r²SCAN on r²SCAN+rVV10 geometries gives a vacuum-separated HfO₂ (111) slab containing 6 cation planes and constructed from the non-centrosymmetric orthorhombic structure (space group Pca2_1) (P along c, +P face capped with 1 OH⁻ and −P face with 1 H⁺, 2 Al substituting Hf plus 1 O vacancy per 45 Å² cell, dopants in the top cation layer of the +P face) (remark: the same calculation in r2SCAN+rVV10 missed its lab check; includes a lasting rearrangement of the host; the doped film is only metastable with the dopants in the middle) a segregation energy E_seg relative to the slab centre (negative = favourable) of -0.958 eV per Al.
r²SCAN molecular dynamics predicts that one impact of a neutral 15 eV Ar atom on amorphous Al₂O₃ with no surface termination (perpendicular impact 0.1 Å from the topmost atom (O), trajectory 0.10 Å from O at the top and 1.49 Å from Al at −0.5 Å relative to the top, substrate T = 0 K, at the time of greatest force on the projectile) (remark: the total energy wasn't well conserved; one trajectory, not a mean; a learned potential made the glass) has a kinetic energy (KE) of the impinging particle of 7.33 eV.
HSE06 predicts that the Hᵢ-Oᵢ complex in 4H-SiC (net spin moment: 1 μB for charge 0, 0 μB for charge -1, metastable defect configuration for charge -1) (remark: one charge is never the lowest (negative U); one charge would lose its carrier to a band; such values missed their lab check) has an E_rel (q = 0, from the q = -1 geometry) of 0.70 eV, an electron–phonon coupling strength (Huang–Rhys factor) in charge state 0, from the geometry of charge state -1 of 20, an energy of the effective phonon mode at charge 0, 1D configuration coordinate for the 0/-1 transition of 33 meV, an energy of the effective phonon mode at charge -1, 1D configuration coordinate for the 0/-1 transition of 39 meV and a free-to-bound emission linewidth at 0 K (hole capture in charge state -1) of 0.43 eV.
rev-vdW-DF2 gives the dissociation of adsorbed SiF₂I₂ into adsorbed SiFI₂ and F on Ni/Si-terminated NiSi(010) (b < a < c setting) (remark: this method missed its lab check; the path may rise further; only an estimate, as no saddle converged) an activation energy from the adsorbed reactant of 0.18 eV and a transition-state energy relative to the gas-phase reactant of -0.46 eV.
optB86b-vdW on r²SCAN geometries gives Au migration by the vacancy mechanism in TiTaN2 (space group I41/amd) (an ordered alloy, on N's site, paired with a vacancy of N) (remark: the same calculation in r2SCAN missed its lab check) an activation energy of diffusion at a fixed vacancy concentration of 2.32 eV.
r2SCAN gives C on Ge's site next to N on Ge's site in diamond-cubic Ge (space group Fd-3m) (net spin 1 μB at charge 0 and 0 μB at charge -1) (remark: this method missed its lab check) a (−/0) CTL above the VBM of 0.19 eV and a (−/0) CTL below the CBM of 0.26 eV.
HSE06 on r²SCAN geometries predicts that an O atom (bonded to 2 In and 1 Ga; 3.93 Å from the defect) at interstitial H (charge -1; as H on metal; nearest metals In at 1.8 Å, Ga at 2.9 Å, Ga at 3.0 Å, Ga at 3.2 Å and Ga at 3.3 Å) in amorphous indium gallium oxide with an atomic In:Ga ratio of 1:1 (remark: such values missed their lab check; a learned potential made the glass; usually not the lowest form at this charge) has a NQCC C_Q for ¹⁷O of 2.76 MHz.
r²SCAN+rVV10 predicts that the band of the symmetric N-C stretch of CH3 bonded to N (mixed with the rock of CH3 bonded to N; Si-N stretch of N bonded to two C and Si; the higher in wavenumber of 2 such; one mode per cell) at the reacting site after the step Hf-O-H* + SiH(NMe2)3 → Hf-O-SiH(NMe2)2* + HNMe2 (earlier: HfCl4 binds at O-H and loses Cl as HCl, then H2O replaces the grafted group's Cl with OH, releasing HCl (three times)) on α-cristobalite SiO2(101) with 4.9 single silanols per nm² (1.6 nm² cell) (remark: such values missed their lab check in r2SCAN+rVV10; the product may have lower forms) has a harmonic normal-mode frequency of 1023 1/cm and a harmonic band position after H → D exchange of 855 1/cm.
harmonic transition-state theory on optB88-vdW//rev-vdW-DF2 gives the reaction Ir(MeCp)(cod)* → Ir(MeCp)* + cod* on Ir(111) precovered with 3.7 NH per nm² (1.61 nm² cell, cod: 1,5-cyclooctadiene) (remark: the same calculation in rev-vdW-DF2 missed its lab check on clean surfaces' barriers; the layer has a lower arrangement that the search missed; the layer rearranges into a higher form than its reference, and a lower one may exist; the search may have missed a lower arrangement of the layer; the path may rise further; only an estimate, as no saddle converged; may be too fast, as any rise to the separated fragments isn't counted) a base-10 logarithm of the forward reaction rate constant in s⁻¹ at 200 °C of -12.5, a base-10 logarithm of the forward reaction rate constant in s⁻¹ at 300 °C of -7.9, a base-10 logarithm of the forward reaction rate constant in s⁻¹ at 400 °C of -4.6 and a log10 of the reactive sticking coefficient at 300 °C, neglecting site blocking by the layer of -15.0.
r2SCAN predicts that near-interface Sn_Ga plus H in an a-Al₂O₃/a-InGaZnO₄ stack (depth in a-InGaZnO₄ = 2.5 Å, relative to interface 2) (remark: one site in one model; one charge is only metastable; includes a wider rearrangement of the stack; the same calculation in HSE06 missed its lab check) has a defect level (+2/+1) above E_V of a-InGaZnO₄ of 2.87 eV.
r²SCAN molecular dynamics predicts that the recoil ejection of N from the surface of initially adsorbate-free Mo(110) slab with N added at an areal density of 10.7 nm⁻² (10.2 eV N recoil perpendicular to and away from the surface, site 0.33 Å below the outermost atom, 3 N–Mo surface bonds, cell area 0.84 nm², 0 K, one run) has a vertical rise Δz of N at 4.63 fs of 0.54 Å, a vertical rise Δz of N at 9.69 fs of 1.07 Å, a vertical rise Δz of N at 14.42 fs of 1.51 Å, a vertical rise Δz of N at 20.76 fs of 2.02 Å, a vertical rise Δz of N at 27.67 fs of 2.50 Å and a vertical rise Δz of N at 36.48 fs of 3.01 Å.
RPBE//rev-vdW-DF2 predicts that surface reaction SiH₃CH₃* → CH₃* + SiH₃* over Si-terminated tetragonal MoSi₂(112) pre-covered by 1.8 adsorbed C₆H₆ per square nanometre (simulation cell of 1.65 nm² in the surface plane) (remark: not checked against measurements; an adsorbed state may be short-lived) has an energy change of the surface reaction, each species adsorbed on its own of -0.40 eV.
optB86b-vdW on r²SCAN geometries predicts that Y_Si in WSi₂ (space group I4/mmm, no. 139) (remark: not checked against measurements; may not be converged with the cell's size) has a solution energy of Y relative to bulk Y and bulk Si of 3.08 eV.
PBEsol predicts that diffusion of the interstitial C along the coincidence interface of Al3Sc(111) with Si-terminated 3C-SiC(111) (4:13 coincidence cell, rotation angle 13.9°, SiC strained by 4.1% and 4.1%) (remark: the same calculation in r2SCAN missed its lab check; an idealized interface) has a defect segregation energy, E_seg, from the Al₃Sc bulk to the boundary (negative for attraction) of -0.47 eV.
HSE06 gives Rh_Ga in GaP (net spin moment: 0 μB for charge +2, 1 μB for charge +1) a ΔQ (+2/+1) of 2.16 amu^½ Å and a largest single-atom relaxation between charge states +2 and +1 of 0.14 Å.
RPBE at r²SCAN's lattice gives the Ag_Zn-Al_Zn complex in ZnO (charge 0, C1 symmetry, local vibrational mode: the 3rd highest of 8) (remark: its lab check passed, but had no case like this) a mode frequency (harmonic) of 684 1/cm.